Crystal  Case  Theory  Remark  Result
polar orthorhombic (Pca21) Hf<sub>0.25</sub>Zr<sub>0.75</sub>O<sub>2</sub> with Ce on 6.25% of the cation sites  zero pressure, single Zr<sub>23</sub>Hf<sub>7</sub>Ce<sub>2</sub>O<sub>64</sub> SQS realization, uniform (no nucleation or domain walls) switching via Pbcm with through-plane O displacement past the cations  DFT (r2SCAN)  not checked against measurements  switching barrier 149.5 meV per formula unit; energy of the reversed state relative to the start, with the dopants left in place -0.4 meV per formula unit; spontaneous polarization (half the charge switched along c) 69.6 μC/cm²
amorphous SiBCN (hydrogen content 8 at.%, cell composition Si<sub>28</sub>B<sub>24</sub>N<sub>54</sub>C<sub>8</sub>H<sub>10</sub>)  reaction B-N + NH3 → B-NH2 + H-N of one molecule with one B-N bond, mean value for 3 representative bonds  r2SCAN+rVV10  barely checked against measurements; the glass is a bond-switching model; this glass's gap and easiest reactions may be those of defects; probably about 0.2 eV too low, to judge by coupled cluster on molecules; at some sites the attacked bond doesn't fully break; at some sites it includes the molecule's move from another atom, where it may react more easily  activation barrier (from the molecule's lowest state beside the bond) 2.30 eV
GaN  Fe-H pair (Fe<sub>Ga</sub>–H<sub>i</sub>), +1 charge state, C_3v configuration  RPBE at r2SCAN's lattice  -  bond length H-N (at the defect) 1.022 Å
CoSi<sub>2</sub>  B step (close-packed, with a triangular microfacet) on the (111) surface, CaF2 type, unreconstructed, intact Si-Co-Si terrace layer, step height 1 layer, vicinal plane (331), terrace width 7.6 Å, 3rd lowest-energy edge (PBEsol, midpoint μ), min. CN = 4 at Co, ΔN_Si = −1 per period vs. bulk + terraces  RPBE on rescaled PBEsol geometries  such dipoles came out smaller than the few measured ones  step dipole moment per period (positive if it lowers the work function) 0.476 D
amorphous Ga-Zn oxide (Ga:Zn = 2:1)  O vacancy (charge +1; the missing O was bonded to 2 Ga and 1 Zn; nearest metals Ga at 1.4 Å, Ga at 1.8 Å, Zn at 2.6 Å, Ga at 3.5 Å and Zn at 3.6 Å)  LAK on r2SCAN geometries  not checked against measurements; a learned potential made the glass; this form is never the stable one in HSE06  standard deviation of the whole ESR pattern from In, Ga and H hyperfine splittings 52.3 mT; standard deviation of the whole ESR pattern from In, Ga and H hyperfine splittings (without the nucleus that adds most) 35.5 mT; participation ratio of the spin (as a share of a cell of about 170 atoms) 0.049
a-InZnO (In:Zn = 1:3)  Zn atom (neighbours O at 1.95, 1.98 and 2.01 Å; nearest metal Zn at 2.88 Å; 1.91 Å from the defect) with the most spin in its sphere at an O vacancy (charge +1; the missing O was bonded to 4 Zn; nearest metals Zn at 1.9 Å, Zn at 2.1 Å, Zn at 2.3 Å, Zn at 2.4 Å and Zn at 3.4 Å)  DFT (r2SCAN)  not checked against measurements; a learned potential made the glass; the structure isn't a minimum in HSE06; it may ionize in a larger cell; the isotropic part lacks core polarization; this form is never the stable one in HSE06  isotropic ⁶⁷Zn hyperfine coupling 263 MHz; principal ⁶⁷Zn hyperfine value (smallest in size) 254 MHz; principal ⁶⁷Zn hyperfine value (middle in size) 256 MHz; principal ⁶⁷Zn hyperfine value (largest in size) 278 MHz
La impurity replacing Hf at the 180° DW on (100) in the polar o-phase (Pca2_1) of Hf<sub>0.5</sub>Zr<sub>0.5</sub>O<sub>2</sub>  with the tetragonal pattern reversed and the polar layers in register, cations ordered in planes that alternate along c, charge -1, defect at (0, 0, 0) of the non-polar parent's cell, one defect per 51 Å² of wall, wall moving with oxygen crossing the cation plane  HSE06 on r2SCAN+rVV10 geometries  not checked against measurements  barrier for the same area of wall without the defect 0.106 eV
Si<sub>3</sub>N<sub>4</sub>(0001) (β phase, NH<sub>2</sub>: 6.0 nm⁻², NH: 6.0 nm⁻²)  surface Si atom (bonded to 3 N, and to Si of the adsorbate; 1.4 Å below the adsorbate-free surface's top heavy atom) beside reacted SiF2 (turned into F2H2NSi (with NH2 from the slab, on Si)), adsorbate coverage of 0.67 per nm²  PBEsol ΔSCF on r2SCAN+rVV10 geometries  its lab check passed, but had no case like this; other products may be lower  core-level Si 2p3/2 binding energy (from the vacuum level of the adsorbate-free surface, calibrated to one measured line) 104.35 eV; core-level Si 2p3/2 binding-energy shift (relative to the substrate's own line) -0.20 eV
rutile TiO2 with 1 Zn for Ti and 1 O vacancy in 16 formula units  lowest arrangement found, stress-free, space group Cm, the ideal rutile cell's axes a ≤ b  PBEsol on r2SCAN+rVV10 geometries  this method missed its lab check  optical permittivity along a 6.79; optical permittivity along b 6.79; optical permittivity along c 8.05
free-standing (010) slab of monoclinic (P21/c) Hf<sub>0.5</sub>Zr<sub>0.5</sub>O<sub>2</sub> with 5 cation layers  clean surfaces, Hf and Zr occupying alternate lattice planes  HSE06 on r2SCAN+rVV10 geometries  not checked against measurements; it may have no barrier to the lower form; only metastable; the k-mesh can miss a band edge  ionisation energy (face with the higher vacuum level) 8.52 eV; ionisation energy (face with the lower vacuum level) 8.35 eV; electron affinity (face with the higher vacuum level) 3.69 eV; electron affinity (face with the lower vacuum level) 3.52 eV; calculated band gap (counting any surface states) 4.8 eV
slab model of the orthorhombic Pca21 HfO<sub>2</sub> (010) surface (free-standing, 2 cation layers)  bulk polarization along c, pristine surfaces  r2SCAN+rVV10  not checked against measurements  polar displacement in the film's middle as a share of the bulk's (along the bulk's direction) 132 %; polar displacement of the cations relative to the anions in the film's middle (in-plane magnitude) 0.380 Å; polar displacement of the cations relative to the anions in the film's middle (out-of-plane magnitude) 0.000 Å
gas-phase dissociative ionization e⁻ + Si(tBu)F3 → Si(tBu)F2 + F⁺ + 2 e⁻  -  r2SCAN-D4//ωB97X-D3(BJ)  not checked against measurements  thermochemical threshold energy at 0 K 24.37 eV
polar orthorhombic (Pca21) HfO2 with Al on 6.25% of the cation sites and compensating vacancies on 1.56% of the O sites  (001) film at +1% biaxial strain, one quasi-random Hf30Al2O63 cell  r2SCAN+rVV10  -  effective coordination number of Al 4.9; mean bond length of Al 1.899 Å; effective coordination number of Hf 6.5; mean bond length of Hf 2.128 Å; effective coordination number of O 3.3; mean bond length of O 2.111 Å
bare TiSi<sub>2</sub>(001) (C54 phase) vs OH-terminated amorphous SiO<sub>2</sub> (4.1 groups/nm²)  initial uptake of MoCl5 after the inhibitor butylphosphonic acid (100 Pa; a layer with a one-molecule gap in each cell wherever it stays), precursor supplied at 10 Pa  transition-state theory on rev-vdW-DF2//r2SCAN+rVV10 (no better than guessing on published processes)  this method missed its lab check on sticking probabilities; first steps on ideal surfaces, not a film's selectivity; one patch of a glass that a learned potential made; the slab has a lower form; this approach missed its lab check on selectivity  log10 of the uptake rate on TiSi2(001) over that on SiO2 (250 °C) 0.9
AlN  N on the Al site, charge +1, spin 1/2, about Cs symmetry, nucleus: Al with 4 N at 1.86 to 1.98 Å, 2.85 Å from the atom with the most spin, mean of 2 alike  PBEsol on HSE06 geometries  -  quadrupole coupling eQVzz/h of ²⁷Al 7.54 MHz; net spin on the atom (in its Voronoi cell) 0.008 electrons
glassy InGaZnO<sub>4</sub>  H atom (neighbours Zn at 1.74 Å (which has 4 O), In at 2.12 Å (4 O); nearest O at 2.25 and 2.40 Å; H at 2.13 Å) with the most spin in its sphere at an O vacancy holding two H (charge +1; as two H on metals; the missing O was bonded to 2 In, 1 Ga and 1 Zn; nearest metals In at 2.1 Å, Zn at 2.2 Å, Ga at 2.3 Å, In at 2.7 Å and Zn at 3.1 Å)  HSE06 on r2SCAN geometries  a learned potential made the glass; the structure isn't a minimum in HSE06; this form is never the stable one in HSE06  net s spin on the atom (in its PAW sphere) 0.249 electrons